DFT results

Task: estimate the r2SCAN on r2SCAN+rVV10 geometries result for an O atom (in Cl4HMoO; bonded to H and Mo; donating an H bond to O) of the adsorbed product of the step O-H* + MoOCl4 → O-MoCl4(OH)* on hydroxylated α-cristobalite SiO2(101) (single silanols, 4.9 OH/nm²) (coverage 0.61 per nm²) (remark: the product may have lower forms).
Answer: ground-state partial charge on O from Bader analysis -1.05 e, Bader charge of O with the core hole (hole charge included) -0.76 e and number of electrons gained by the adsorbate on core-hole formation from Bader analysis, which overestimates the charge transfer 0.20

Q: What does r2SCAN on r2SCAN+rVV10 geometries give for a surface O atom (bonded to H and 2 Al, and to Ir of the adsorbate; donating 2 H bonds to O; level with the adsorbate-free surface's top heavy atom; one of 2 alike) beside the adsorbed product of the step O-H* + Ir(acac)3 → O-Ir(acac)2* + Hacac on hydroxylated α-Al2O3(0001), with 15.3 bridging OH per nm² (coverage 0.73 per nm²) (remark: the product may have lower forms)?
A: The ground-state partial charge on O from Bader analysis is -1.42 e, the Bader charge of O with the core hole (hole charge included) is -0.93 e and the difference between the highest and lowest initial-state O 1s shifts of like atoms is 0.08 eV.